Calculations on a substitutional Sc impurity at the Ti site (Sc_Ti) in anatase (titania) (atoms exchanged with reservoirs of the pure elements) with HSE06 (remark: a hybrid suits this metal reservoir poorly; not checked against measurements) yield a formation energy with Fermi level at valence band top (charge +1) of 0.57 eV.
Calculations on a pseudomorphic Ta overlayer on clean cubic TaN(100) with r²SCAN+rVV10 (remark: this method missed its lab check on wetting; includes a change of the substrate itself; a soft, vacancy-free slab, unlike the real crystal) yield an energy per atom to add monolayer 3 from the unstrained bulk metal of -0.11 eV.
Calculations on Ir(acac)3 adsorbed on Ir(211) precovered with 4.4 Al per nm² (1.82 nm² cell, acac: acetylacetonate) with optB88-vdW//rev-vdW-DF2 (remark: the same calculation in rev-vdW-DF2 missed its lab check on clean surfaces) yield an adsorption energy (negative if bound) of -3.03 eV and a change in adsorption energy from the clean surface (positive if weaker) of 0.29 eV.
Calculations on a Zn atom (bonded to 4 O; 3.53 Å from the defect) at an O vacancy (charge +2; the missing O was bonded to 1 Ga and 3 Zn; nearest metals Ga at 2.1 Å, Zn at 2.4 Å, Zn at 2.4 Å, Zn at 2.6 Å and Zn at 3.3 Å) in amorphous gallium-zinc oxide (1:2 Ga:Zn) with r2SCAN (remark: such values missed their lab check; a learned potential made the glass; includes a lasting rearrangement of the glass) yield a quadrupole coupling C_Q of ⁶⁷Zn of 25.1 MHz and a field-gradient asymmetry η of 0.68.
Calculations on the exchange reaction WBr₅(g) + SiH₂Cl₂(g) → WBr₄Cl(g) + SiH₂BrCl(g) with PW6B95-D3(BJ)//ωB97X-D3(BJ) (remark: not checked against measurements; strong spin-orbit coupling is left out) yield an activation enthalpy at 298 K (from separated reactants, doublet path) of 52.4 kJ/mol.
Calculations on a Ga atom (bonded to 4 O; 3.39 Å from the defect) at interstitial H (charge +1; as a hydroxyl; nearest metals Zn at 2.4 Å, In at 2.7 Å, In at 2.7 Å, Zn at 2.9 Å and Zn at 3.0 Å) in amorphous InGaZnO_x (In/Ga/Zn molar ratio 2/1/3) with HSE06 on r²SCAN geometries (remark: such values missed their lab check; a learned potential made the glass) yield a quadrupole coupling C_Q of ⁷¹Ga of -10.4 MHz.
Calculations on a substitutional Na impurity at the Al site (Na_Al) in α-aluminium oxide (charge 0, spin 1, about C1 symmetry, nucleus: Na with 6 O at 2.04 to 2.24 Å, part of the defect, 2.1 Å from the atom with the most spin) with DD-PBE0 on HSE06 geometries (remark: the isotropic part lacks core polarization) yield an isotropic ²³Na hyperfine coupling a of 10.2 MHz and an axial ²³Na hyperfine coupling b (A∥ = a + 2b) of -3.57 MHz.
With rev-vdW-DF2//r²SCAN+rVV10, we obtain for ZrCp(NMe2)3 adsorbed on bare hexagonal La2O3(0001) (0.83 intact molecules per nm²) (remark: not checked against measurements) an adsorption energy (negative if bound) of -1.85 eV.
With r2SCAN, we obtain for an O atom (bonded to 4 Zn; 3.52 Å from the defect) at interstitial H (charge +1; as a hydroxyl; nearest metals Zn at 2.4 Å, Zn at 2.5 Å, Zn at 2.6 Å, In at 2.7 Å and Zn at 3.0 Å) in amorphous In-Zn oxide (In:Zn = 1:2) (remark: such values missed their lab check; a learned potential made the glass) a quadrupole coupling C_Q of ¹⁷O of 2.19 MHz and a field-gradient asymmetry η of 0.38.
Calculations on AlP (F-43m) with Sn on 1.56% of the Al sites (3.8×10²⁰ cm⁻³) (periodic array of neutral dopants, at the undoped r2SCAN lattice, no spin-orbit coupling) with LAK on r²SCAN geometries (remark: not checked against measurements) yield a Fermi level above the conduction band edge (undoped host with as many electrons in rigid bands) of 0.214 eV and a density of states at the Fermi level (undoped host with as many electrons in rigid bands) of 2.9e+21 per eV per cm³.
Calculations on a metal with a share of the trapped electrons at interstitial H (charge -1; with two electrons trapped on metals) in amorphous gallium-zinc oxide (5:1 Ga:Zn) with HSE06 ΔSCF on r²SCAN geometries (remark: not checked against measurements; a learned potential made the glass; without the cell's charged background, about 0.2 eV higher per unit of positive charge; some sites may ionize in a larger cell; most sites include a lasting rearrangement of the glass) yield a core-level Zn 2p binding-energy shift (relative to its element's mean in the defect-free film, mean over 9 sites where that is Zn) of -0.15 eV, a core-level Zn 2p binding-energy shift (relative to its element's mean in the defect-free film, lowest of 9 sites where that is Zn) of -0.78 eV and a core-level Zn 2p binding-energy shift (relative to its element's mean in the defect-free film, highest of 9 sites where that is Zn) of 0.74 eV.
With r2SCAN, we obtain for one impact of a neutral 75 eV Ar atom on pristine molybdenum (110) surface (normal incidence, impact line 0.87 Å from a top Mo atom and 0.84 Å from another Mo atom 2.1 Å below the top, slab at 0 K) (remark: not checked against measurements; not converged with the k-mesh; one trajectory, not a mean) a lasting energy change (of the relaxed slab and whatever left it, at rest, over the untouched slab and the free projectile) of 8.28 eV.
With HSE06, we obtain for O on N's site next to a vacancy of Ga in wurtzite GaN (space group P63mc) (net spin 1 μB at charge +1 and 2 μB at charge 0) (remark: the spin is unsure; may be a broken-symmetry spin state; such values missed their lab check) a relaxation energy (charge +1, from the geometry of charge 0) of 0.61 eV, a Huang Rhys factor (charge +1, from the geometry of charge 0) of 15, an effective phonon energy (charge +1, along the +1/0 configuration coordinate) of 34 meV, a relaxation energy (charge 0, from the geometry of charge +1) of 0.47 eV, a Huang Rhys factor (charge 0, from the geometry of charge +1) of 12 and an effective phonon energy (charge 0, along the +1/0 configuration coordinate) of 32 meV.
Calculations on Cs adatom on free-standing O-doped 1H-WSe₂ monolayer (one upper-face Se replaced by O) (deposited from above, final relaxed position, 81 atoms in the periodic sheet) with HSE06+rVV10 on r²SCAN+rVV10 geometries (remark: the spin state depends on the k-mesh) yield a highest filled level relative to the vacuum (on the atom's side) of -3.08 eV and a lowest empty level relative to the vacuum (on the atom's side) of -2.84 eV.
With PBEsol on HSE06 geometries, we obtain for substitutional B complexed with substitutional Mg (B_C–Mg_C) in cubic C (carbon) (space group Fd3̄m) (charge 0, spin 1/2, about Cs symmetry, nucleus: Mg with 11 C at 1.87 to 2.59 Å and 1 B at 1.88 Å, part of the defect, 1.92 Å from the atom with the most spin) (remark: the isotropic part lacks core polarization) an isotropic ²⁵Mg hyperfine coupling a of 6.84 MHz and an axial ²⁵Mg hyperfine coupling b (A∥ = a + 2b) of -4.86 MHz.
With DD-RSH-CAM, we obtain for Ga on Mg's site in MgZnO2 (space group Pmc21) (an ordered alloy) a distance from the Ga atom to its nearest neighbour, O (charge +1) of 1.85 Å and a displacement of the Ga atom from the lattice site (charge +1) of 0.00 Å.